Computed values

Ba₂PdAu₃Zn₄ [No. 115], neutral Au vacancy (4-fold site), 30-atom cell by HSEsol → density of states within about 0.4 eV of the Fermi level 0.399 states/eV per atom
Ga₄Al₄N₇As [No. 8] by HISS → density of states within about 0.4 eV of the Fermi level 0.015 states/eV per atom
Ca2RhPd3Ge4 [P-4m2], neutral Ca vacancy, 40-atom cell by HSE06 → density of states within about 0.4 eV of the Fermi level 0.335 states/eV per atom
Hf₈Al₂C₃N₃ [No. 164] by PBEsol → density of states within about 0.4 eV of the Fermi level 0.251 states/eV per atom
Zr₂AgAl [No. 123], Zn substituting for Al, 1 in 8 by r2SCAN+SOC → density of states within about 0.4 eV of the Fermi level 0.739 states/eV per atom
TiZnIn₂ [No. 123], Li substituting for Zn, 1 in 8 by PBEsol → density of states within about 0.4 eV of the Fermi level 0.399 states/eV per atom
TiVNi₂Si₄ [No. 139] by r2SCAN+rVV10 → density of states within about 0.4 eV of the Fermi level 0.572 states/eV per atom
Mg₂TaAlB₈ [No. 191], neutral Ta vacancy, 48-atom cell by r2SCAN → density of states within about 0.4 eV of the Fermi level 0.129 states/eV per atom
BaMg₂Ag₂Ga₂ [No. 166] by MS-PBEl → density of states within about 0.4 eV of the Fermi level 0.528 states/eV per atom
Y₄GaN₃ [No. 194], neutral Y vacancy (6-fold site), 48-atom cell by HSE06 (remark: doubtful) → density of states within about 0.4 eV of the Fermi level 0.154 states/eV per atom
Ni5Ge3 [P63/mcm] by PBEsol → density of states within about 0.4 eV of the Fermi level 0.407 states/eV per atom
Au₅Ag₄ [No. 139] by TM → density of states within about 0.4 eV of the Fermi level 0.282 states/eV per atom
Ti3NiS6 [P-31c], Sn substituting for Ni, 1 in 4 by r2SCAN → density of states within about 0.4 eV of the Fermi level 0.443 states/eV per atom
HfRh₄Zn₂Si [No. 123], Ge substituting for Si, 1 in 4 by HSE06 → density of states within about 0.4 eV of the Fermi level 0.183 states/eV per atom
Mg2CoCu3O6 [Pm] by PBEsol → density of states within about 0.4 eV of the Fermi level 0.552 states/eV per atom, spin polarisation near the Fermi level -34.37 %, largest spin moment on one atom 1.694 μB
Ce₃FeAlS₇ [No. 173] by PBEsol → density of states within about 0.4 eV of the Fermi level 2.176 states/eV per atom, spin polarisation near the Fermi level 54.26 %, largest spin moment on one atom 2.099 μB
LaCu3 [P63/mmc] by r2SCAN+SOC → density of states within about 0.4 eV of the Fermi level 0.564 states/eV per atom
YRuSi [No. 129], neutral Ru self-interstitial, 24-atom cell by r2SCAN → density of states within about 0.4 eV of the Fermi level 0.573 states/eV per atom
La₂Pd₄Sn₃Ge [No. 21], Zn substituting for Sn (4-fold site), 1 in 9 by BEEF-vdW → density of states within about 0.4 eV of the Fermi level 0.608 states/eV per atom
Ti4MoC5 [R-3m], Hf substituting for Ti (site 1 of 2), 1 in 16 by r2SCAN → density of states within about 0.4 eV of the Fermi level 0.247 states/eV per atom
lead dioxide (PbO₂) [No. 62], Pt substituting for Pb, 1 in 8 by PBEsol (remark: doubtful: the average over energy may be far from the value at the Fermi level itself, and can even change the other way) → density of states within about 0.4 eV of the Fermi level 0.266 states/eV per atom
MnNi₅Sb [No. 123], Fe substituting for Mn, 1 in 4 by BEEF-vdW → density of states within about 0.4 eV of the Fermi level 0.811 states/eV per atom, spin polarisation near the Fermi level 6.32 %, net spin moment of the cell 18.39 μB, largest spin moment on one atom 3.308 μB
Lu₂Ru₂O₇ [No. 227], Pb substituting for Ru, 1 in 8 by HSE06 → density of states within about 0.4 eV of the Fermi level 0.002 states/eV per atom, net spin moment of the cell 14 μB, largest spin moment on one atom 1.425 μB
LaPtIn₃ [No. 107] by r2SCAN → density of states within about 0.4 eV of the Fermi level 0.434 states/eV per atom